First-principles data

La2ScAg3 (space group No. 123) / HSE06 hybrid DFT / K0 57 GPa
KPbSb (space group P63mc) / DFT-LDA / K0 24 GPa
W2Mo3N5 (space group No. 187) / PET-MAD-S 1.6 (machine-learned potential) / K0 297 GPa
Co2PdNi2 (space group No. 12) / r2SCAN meta-GGA / K0 199 GPa
CdZn3SeTe3 (space group No. 38) / PET-MAD-S 1.6 (machine-learned potential) / K0 46 GPa
MoCoRh5Ge (space group No. 47) / PET-OMat-S (machine-learned potential) / K0 218 GPa
Ru2Al2Ge (space group No. 164) / HSE06 hybrid DFT / K0 182 GPa
Sc2HfAu2 (space group P-3m1) / PET-MAD-S 1.6 (machine-learned potential) / K0 107 GPa
Y2CuGa (space group No. 123) / MACE-MPA-0 (machine-learned potential) / K0 72 GPa
K3LuBr6 (space group R3) / GGA-PBEsol / K0 14 GPa
Y10BC (space group No. 12) / SevenNet-l3i5 (machine-learned potential) / K0 45 GPa
Na2MgSiTe4 (space group I-42m) / GGA-PBEsol / K0 24 GPa
TiNb5In2 (space group No. 139) / HSE06 hybrid DFT / K0 148 GPa
LaAt3 (space group No. 63) / PET-MAD-S 1.6+D3(BJ) (machine-learned potential) / K0 25 GPa
MgIr2Sn2 (space group No. 164) / GGA-PBEsol / K0 139 GPa
Hf3C2N (space group No. 164) / r2SCAN meta-GGA / K0 256 GPa
Cu2ZnAsS4 (space group No. 121) / GGA-PBEsol / K0 80 GPa
delafossite silver aluminum oxide (space group No. 166) / GGA-PBEsol / K0 171 GPa
lanthanum sesquisulfide (space group No. 12) / r2SCAN meta-GGA / K0 41 GPa
MgCu2Al3 (space group No. 123) / GGA-PBEsol / K0 92 GPa
Ta5Pt (space group C2/m) / EAM (force field) / K0 190 GPa
NaLiBe2Bi2 (space group No. 164) / GGA-PBEsol / K0 34 GPa
AgAlGeSeS3 (space group P1) / MACE-MPA-0 (machine-learned potential) / K0 34 GPa
HfNiAl5 (space group No. 123) / GGA-PBEsol / K0 116 GPa
La3SbAs2 (space group Immm) / HSE06 hybrid DFT / K0 64 GPa
LaCuO2 (space group No. 194) / SevenNet-0 (machine-learned potential) / K0 97 GPa [expt.: LaCuO2 (delafossite, rhombohedral, R-3m): bulk modulus = 154 GPa (powder, high-pressure XRD)]
HgMn3Se3Te (space group No. 156) / GGA-PBEsol (remark: not the ground state) / K0 47 GPa
ZrTiSi2 (space group No. 26) / GGA-PBEsol / K0 152 GPa
Mg4IrRhSn2 (space group P-6m2) / GGA-PBEsol / K0 96 GPa
Mg2Hg2SSe3 (space group No. 156) / MACE-MPA-0 (machine-learned potential) / K0 44 GPa
Hf4W (space group No. 87) / GGA-PBEsol / K0 119 GPa
SrPdAg4 (space group P-6m2) / HSE06 hybrid DFT / K0 69 GPa